Calculated properties

1. Pt2GeSi (P21/m): SevenNet-0 (machine-learned potential) modulus of rigidity (Hill average) 12.36 GPa, aggregate Young's modulus Y (VRH) 35.83 GPa, Poisson's ratio (Voigt–Reuss–Hill average) 0.450, polycrystalline longitudinal sound velocity 3.296 km/s, transverse wave speed c_T in a polycrystalline solid 0.994 km/s, Debye temperature from elastic wave velocities 133.0 K